Simulation summary

formula  symmetry  system  method  result
Y2IrGe(100) surface  P21/m  10.7 Å thick layer  PBEsol  density of states within about 0.2 eV of the Fermi level 0.839 states/eV per atom
NbWMo  I4mm  -  HSE06  density of states within about 0.2 eV of the Fermi level 0.326 states/eV per atom; mean Fermi velocity 9.237 10⁵ m/s
Hf3Zr2N4(110) surface  C2/m  12.1 Å thick layer  vdW-DF-C09  density of states within about 0.2 eV of the Fermi level 0.522 states/eV per atom
La3ZnN  R-3c  (11-20) surface, 14.1 Å film  r²SCAN+D3(BJ)  density of states within about 0.2 eV of the Fermi level 0.729 states/eV per atom